First-principles data

ordered In1.5Ga0.5Te5 (space group Cm) | TPSSh (remark: doubtful: it includes the strain energy of another functional's geometry) | E_mix (ref. Ga2Te5 and In2Te5, both Cmc21) 1.241 meV per atom
In2PbF4, sheet | LDA | CBM depth below vacuum 2.6 eV
AgCd2AlS4 (space group I-42m) | CAM-B3LYP | cell volume per atom 24 Å³ per atom
Ag2SnSe3 (space group Imm2), (0 1 0) surface, 12.6 Å film | PET-OMat-S (machine-learned potential) | surface energy 0.1 J/m2
Ru2RhAl3 (space group P4/mmm), point defect Ag_{Rh}, 1 in 4 | PBEsol | density of states within about 0.4 eV of the Fermi energy 0.521 states/eV per atom
La2IrAgZn (space group P-1), neutral point defect Ag_{Ir}, 30-atom cell | BEEF-vdW | density of states within about 0.4 eV of the Fermi energy 0.770 states/eV per atom
manganese carbodiimide (MnCN2) (space group R-3m), point defect O_{N}, 1 in 16 | PBEsol+U (remark: doubtful) | net magnetic moment of the simulation cell (spin only) 0.091 μ_B | largest atomic spin magnetic moment 4.572 μ_B
Bi3InTe6 (space group Cmc21), (010) surface, 7.6 Å film | HSE06 | average nearest-neighbor distance 2.818 Å | slab thickness between the outermost nuclei 7.423 Å | smallest interatomic separation 2.747 Å
Al3BNP3 (space group Cm), (0 1 0) surface, 7.0 Å film | r2SCAN+D4 | calculated band-gap energy 1.5 eV
alpha-cristobalite aluminum phosphate, (1 1 0) surface, 10.2 Å film | HSE06@PBE | VBM depth below vacuum 9.4 eV
Cd2ZnSSe2 (space group Cmc21), point defect Mg_{Zn}, 1 in 6 | r2SCAN | calculated largest spacing between adjacent energy levels near the Fermi level 1.547 eV | calculated HOMO-LUMO energy gap ΔEHL 1.547 eV
Cd3MgZn2Se5Te (space group Cm) | HSE06 | E_mix (ref. Cd3Zn3Se5Te and Cd3Mg3Se5Te, both Cm) -7.933 meV per atom
YRhGa (space group Pnma), (010) surface, 8.5 Å film | HISS | density of states within about 0.2 eV of the Fermi energy 0.542 states/eV per atom
BiInNi2O6 (space group R3), point defect Pb_{Bi}, 1 in 4 | HISS | density of states within about 0.4 eV of the Fermi energy 0.067 states/eV per atom | spin polarisation in the vicinity of the Fermi level 100 % | net magnetic moment of the simulation cell (spin only) 15 μ_B | largest atomic spin magnetic moment 1.768 μ_B
BaSrInGaO5 (space group Cm) | WC | calculated band-gap energy 1.6 eV
ordered Ga0.125Al0.875As0.5Sb0.5 (space group R3m), point defect Sn_{Sb} (site 2 of 4), 1 in 12 | r2SCAN | substitutional energy 0.9 eV
La4Si3 (space group I-43d) | PET-MAD-S 1.6 (machine-learned potential) | formation energy from the elements -0.8 eV per atom
Hf2Ir2CoNiAl2 (space group P-4m2), point defect Ga_{Al}, 12.5% Ga | PBEsol | lattice parameter a 4.354 Å | unit cell dimension c 6.167 Å | average distance from the dopant site to its 8 nearest neighbors 2.686 Å | volume change per atom -0.017 %
TlO3Cl (space group R3m), (11-20) surface, 8.9 Å film | PBEsol | calculated band-gap energy 4.1 eV
Fe2Co3Pd2 (space group C2/m) | PBEsol | total magnetic moment per atom 1.6 μ_B/atom
La2PdAgGe2 (space group P-6m2), (11-20) surface, 6.6 Å film | r2SCAN | average nearest-neighbor distance 2.711 Å | slab thickness between the outermost nuclei 4.838 Å | smallest interatomic separation 2.505 Å
TiMn2Pt (space group P4/mmm) | r2SCAN | lattice parameter a 3.861 Å | unit cell dimension c 3.959 Å
Ta3C2 (space group R-3c) | TM | calculated band-gap energy 0.0 eV
ZrCoNiZn (space group F-43m), (1 1 0) surface, 4.2 Å film | PBEsol | surface energy 1.8 J/m2